First-principles data

TiV3Rh2Pt2 (Fmmm) by r²SCAN+SOC (remark: doubtful: it includes the strain energy of another functional's geometry) => formation energy -0.60 eV per atom
HgMg3TeSe3 (R3m) by DFT (LDA) (remark: doubtful: it includes the strain energy of another functional's geometry) => formation energy -0.87 eV per atom
monoclinic ZrSrP₂O₈ (C2/m) by DFT-r2SCAN => calculated band gap 4.71 eV
rhombohedral Ti₃N (R3̄c) by DFT-r2SCAN => density of states within about 0.2 eV of the Fermi level 0.723 states/eV per atom
monoclinic Ga₂InAg₃Te₆ (C2) by SevenNet-0 (machine-learned potential) => transverse speed of sound in a polycrystal 1.377 km/s, elastic Debye temperature 144.3 K
BaSr2GaO (P4/mmm) by DFT-HSE06 (remark: without LO-TO splitting) => highest zone-center phonon 222 cm⁻¹
CdZn2STe2 (I-4m2), -1.5% uniaxial strain along [001] by DFT-HSE06 => calculated band gap 1.76 eV
Hf2Pt3 (I4/mmm) by SCAN+rVV10 => formation energy -1.33 eV per atom
triclinic PbAg₂BeTe₃Se (P1) by DFT-PBEsol => volume 28.6 Å³ per atom
tetragonal NiIr₂Ta (P4/mmm) by HSE12s => calculated band gap 0.00 eV
monoclinic HfZnMgO₄ (Cm) by r²SCAN+D3(BJ)-ATM => volume 12.8 Å³ per atom
Mg2CoZn2Ag (C2/m) by DFT-HSE06 => volume 15.9 Å³ per atom
trigonal ordered Na₀.₅Li₀.₅VS₂ (P3̄m1) by DFT-HSE06 (remark: without LO-TO splitting) => highest zone-center phonon 478 cm⁻¹
hexagonal Cu₂Ag₃Zr₃ (P6̄2m) by DFT-PBEsol => elastic constant C33 120.1 GPa, elastic constant C44 45.98 GPa, Poisson's ratio (Hill average) 0.377, longitudinal speed of sound in a polycrystal 4.390 km/s, transverse speed of sound in a polycrystal 1.948 km/s, elastic Debye temperature 251.3 K
Sr2AgAuO4 (C2/m), -0.5% biaxial strain in the (100) plane by DFT-r2SCAN => lowest optical phonon at the zone centre (negative if imaginary) 57.24 cm⁻¹
chalcopyrite-type NaPN₂ by DFT-PBEsol => calculated band gap 4.62 eV
rhombohedral Sc₂GeSe (R3̄m) by HSE12 (remark: without LO-TO splitting) => highest zone-center phonon 271 cm⁻¹
trigonal K₃H₂Cl (P3̄m1) by DFT-PBEsol => shear modulus (Hill average) 9.92 GPa, Young's modulus (Hill average) 24.42 GPa, elastic constant C11 26.82 GPa, elastic constant C12 8.82 GPa, elastic constant C13 9.55 GPa
Cd3PBr2Cl (Pm) by DFT-PBEsol (remark: doubtful) => mean electronic relative permittivity 4.763, long-wavelength refractive index (mean over directions) 2.182
tetragonal K₂N₃Br (P4/mbm) by optB88-vdW (remark: doubtful) => hole mass (harmonic mean over directions) 1.820 m_e
triclinic ordered MgAs₀.₅P₃.₅ (P1) by PET-MAD-S 1.6+D3(BJ) (machine-learned potential) => volume 19.7 Å³ per atom
monoclinic CrBi₂CuO₆ (C2/m) by PBEsol+DMFT => largest lasting moment of a d shell in the paramagnet 2.073 μB, largest instantaneous moment of a d shell 2.447 μB
orthorhombic SnGa₂AgSr (Imm2) by DFT-HSE06 => density of states within about 0.2 eV of the Fermi level 0.297 states/eV per atom
tetragonal CuAuCaSi₂ (I4̄m2), on the lattice of CaNiCuSi2 by SOGGA11 => calculated band gap 0.00 eV
trigonal ordered Sn₀.₂₅Si₀.₇₅ (P3m1), at 4 GPa by PET-OMAD-S (machine-learned potential) => volume 22.1 Å³ per atom
rhombohedral Zr₃SeS₅ (R3), +0.5% biaxial strain in the (0001) plane by rVV10 => volume 23.8 Å³ per atom
full-Heusler AlCo₂Mn, +2.4% biaxial strain in the (111) plane by DFT-HSE06 (remark: doubtful) => volume 14.0 Å³ per atom
paratellurite (TeO₂), -2% biaxial strain in the (110) plane by DFT-r2SCAN => strain normal to the (110) plane 0.146 %
W2RhAg (I4/mmm) by DFT-HSE06 => formation energy 0.48 eV per atom
hexagonal ordered W₀.₇₅Mo₀.₂₅N (P6̄m2) by DFT-PBEsol => formation energy -0.35 eV per atom
tetragonal CdCu₂GeSe₄ by PET-OMat-S+D3(BJ) (machine-learned potential) => formation energy -0.28 eV per atom
Ag3NbS4 (I-43m) by DFT-r2SCAN => hole mass (harmonic mean over directions) 1.018 m_e